crystal & space group & system & functional & magnetic moment per atom [Bohr magnetons per atom] \\
\hline
Cs$_2$NiF$_4$ & I4/mmm & - & DFT-LDA & 0.00 \\
LiY$_2$RuO$_6$ & C2/m & P = 5 GPa & HLE17 & 0.30 \\
V2Bi5O12 & C2/m & spins alternating (110) planes & r2SCAN meta-GGA & 0.05 \\
D019 Fe3Ga & P63/mmc & +1.5% biaxial strain in the (0001) plane & AM05 & 1.64 \\
MnNi2In3 & P4/mmm & at 3 GPa & HSE06 hybrid DFT & 0.00 \\
CuCr$_5$Se$_8$ & F$\bar{4}$3m & - & M06-SX & 1.07 \\
UCoAl$_4$ & P$\bar{6}$2m & ε_[0001] = +3%, uniaxial & DFT-LDA & 0.23 \\
Ni$_3$PtAg$_5$ & Imm2 & in the ferromagnetic phase & HSE06 hybrid DFT & 0.33 \\